Computed values

formula; symmetry; system; functional; result
thorium silicide (ThSi); P6_3/mmc; -1.5% [0001] uniaxial strain; PET-OMat-S (machine-learned potential); "energy relative to the unstrained cell 4.365 meV/atom; uniaxial stress, positive in tension -2.952 GPa"
Hf9MnO20; C2/m; -; PBE+U; volume 12 Å³ per atom